Simulation summary

| Compound | Space group | System | Functional | Result | experiment |
|---|---|---|---|---|---|
| W₂Ru₂Al₁₁ | P-1 | - | DFT (PBE) | mass density 6.22 g cm⁻³; formation energy ΔEcp relative to the most competing phases 30 meV per atom; cohesive energy (E_coh) 4.88 eV per atom; density of states at the Fermi energy 0.26 per eV per atom | - |
| LiIr₂Sb | Fm-3m | - | r2SCAN meta-GGA | mass density 14.58 g cm⁻³; formation energy ΔEcp relative to the most competing phases 103 meV per atom; cohesive energy (E_coh) 4.83 eV per atom; density of states at the Fermi energy 0.48 per eV per atom | - |
| Heusler LiPd₂Ge | Fm-3m | - | r2SCAN meta-GGA | mass density 8.88 g cm⁻³; formation energy ΔEcp relative to the most competing phases -23 meV per atom; cohesive energy (E_coh) 4.00 eV per atom; density of states at the Fermi energy 0.41 per eV per atom | - |
| Pr₂MgAu₄Hg₂ | R-3m | - | DFT (PBEsol) | mass density 12.48 g cm⁻³; density of states at the Fermi energy 0.56 per eV per atom | - |
| CaAlSnH | P3m1 | - | r²SCAN+rVV10 | mass density 3.80 g cm⁻³; formation energy ΔEcp relative to the most competing phases 14 meV per atom; cohesive energy (E_coh) 3.40 eV per atom | - |
| SrCuO2 | Cmcm | - | DFT (PBE) | mass density 5.16 g cm⁻³; formation energy ΔEcp relative to the most competing phases -17 meV per atom; cohesive energy (E_coh) 4.56 eV per atom | density = 5.32 g/cm³ (single crystal, X-ray density) |
| Bi₄Au₂O₉ | P-42₁c | - | r²SCAN+rVV10 | mass density 10.11 g cm⁻³; formation energy ΔEcp relative to the most competing phases 16 meV per atom; cohesive energy (E_coh) 3.89 eV per atom | - |
| Hf₂GeTe₂ | R3m | - | r²SCAN+rVV10 | mass density 8.60 g cm⁻³; cohesive energy (E_coh) 5.31 eV per atom; density of states at the Fermi energy 0.238 per eV per atom | - |
| Ca₃IrC₄ | C2/m | ISPIN = 1 | r2SCAN meta-GGA | mass density 4.64 g cm⁻³; cohesive energy (E_coh) 5.77 eV per atom; density of states at the Fermi energy 0.24 per eV per atom | - |
| CsSnBrCl₂ | P4/mbm | - | r²SCAN+rVV10 | mass density 3.88 g cm⁻³; formation energy ΔEcp relative to the most competing phases 14 meV per atom; cohesive energy (E_coh) 3.26 eV per atom | - |
| Li₂NiN | P6/mmm | - | r2SCAN meta-GGA | mass density 3.36 g cm⁻³; formation energy ΔEcp relative to the most competing phases 7 meV per atom; cohesive energy (E_coh) 3.53 eV per atom; density of states at the Fermi energy 0.31 per eV per atom | - |
| K₂AgBi | P6₃/mmc | - | r²SCAN+rVV10 | mass density 4.90 g cm⁻³; formation energy ΔEcp relative to the most competing phases 71 meV per atom; cohesive energy (E_coh) 2.21 eV per atom; density of states at the Fermi energy 0.02 per eV per atom | - |
| MgMn2F6 | R-3 | - | r²SCAN+U | mass density 3.05 g cm⁻³ | - |
| GaOF | Pmn2₁ | - | r2SCAN meta-GGA | mass density 5.51 g cm⁻³; formation energy ΔEcp relative to the most competing phases 36 meV per atom; cohesive energy (E_coh) 4.56 eV per atom | - |
| Zr₅CuPb₃ | P6₃/mcm | - | r2SCAN meta-GGA | mass density 9.64 g cm⁻³; formation energy ΔEcp relative to the most competing phases -44 meV per atom; cohesive energy (E_coh) 4.93 eV per atom; density of states at the Fermi energy 0.68 per eV per atom | - |
| alpha-SnO | P4/nmm | - | HSE06+D3 | mass density 6.81 g cm⁻³; formation energy ΔEcp relative to the most competing phases 59 meV per atom | density = 6.446 g/cm³ (tetragonal) |
| Cs2PbGeBr6 | Fm-3m | - | r²SCAN+rVV10 | mass density 4.64 g cm⁻³; formation energy ΔEcp relative to the most competing phases 22 meV per atom; cohesive energy (E_coh) 3.10 eV per atom | - |
| ThCl (thorium monochloride) | P4/nmm | - | r2SCAN meta-GGA | mass density 7.76 g cm⁻³; cohesive energy (E_coh) 4.93 eV per atom; density of states at the Fermi energy 0.615 per eV per atom | - |
| Ga₂SnS₅ | Imm2 | - | r2SCAN meta-GGA | mass density 3.62 g cm⁻³; formation energy ΔEcp relative to the most competing phases 43 meV per atom | - |
| Li₇(CN₂)₃(N₃) | P-1 | - | r2SCAN meta-GGA | mass density 1.64 g cm⁻³; formation energy ΔEcp relative to the most competing phases 31 meV per atom; cohesive energy (E_coh) 4.67 eV per atom | - |
| Li₂NiGe₂ | I4₁/amd | - | r2SCAN meta-GGA | mass density 5.08 g cm⁻³; formation energy ΔEcp relative to the most competing phases 20 meV per atom; cohesive energy (E_coh) 3.44 eV per atom; density of states at the Fermi energy 0.37 per eV per atom | - |
| K₂SnAs₂S₆ | P-3 | - | r2SCAN meta-GGA | mass density 3.15 g cm⁻³; formation energy ΔEcp relative to the most competing phases -25 meV per atom; cohesive energy (E_coh) 3.31 eV per atom | K2SnAs2S6 (phase not stated): density = 3.18 g/cm³ (calculated from X-ray cell) |
| RaGa₂ | P6/mmm | - | r2SCAN meta-GGA | mass density 6.62 g cm⁻³; formation energy ΔEcp relative to the most competing phases -47 meV per atom; cohesive energy (E_coh) 2.84 eV per atom; density of states at the Fermi energy 0.61 per eV per atom | - |
| Y₄HgCl₁₂ | C2/m | - | r²SCAN+rVV10 | mass density 3.02 g cm⁻³; cohesive energy (E_coh) 4.48 eV per atom | - |